First-principles data

Q: What does revTPSS give for hexagonal CSiZr2 [P6_3/mmc, no. 194] (remark: doubtful: it includes the strain energy of another functional's geometry)?
A: The formation energy is -0.92 eV/atom.

Task: estimate the r²SCAN result for CsRbAu2O4 [Amm2].
Answer: theoretical smallest direct gap 2.279 eV

Task: estimate the GGA-PBEsol result for BaLaCu2Ge2 [P4mm].
Answer: formation energy -0.48 eV/atom

Q: What does r²SCAN give for triclinic ClLuMoO4 [P-1, no. 2] (-1% biaxial strain in the (001) plane)?
A: The volume is 16.5 Å³/atom.